Task: estimate the rVV10 result for W4S2Te3Se3 (space group Pm, monoclinic) (remark: without LO-TO splitting).
Answer: highest optical phonon frequency at Γ 359 cm⁻¹

Task: estimate the DFT-PBEsol result for Y3O4Br (space group P4/mmm, tetragonal) (remark: without LO-TO splitting).
Answer: highest optical phonon frequency at Γ 556 cm⁻¹